{"compound": "CaAl2Si2-type BaCd2As2", "method": "r²SCAN+rVV10", "bulk over shear modulus": 1.74, "longitudinal sound speed [km/s]": 3.87, "transverse sound speed [km/s]": 2.20, "mean sound speed [km/s]": 2.45, "Debye temperature [K]": 242, "minimum lattice thermal conductivity [W/(m K)]": 0.51}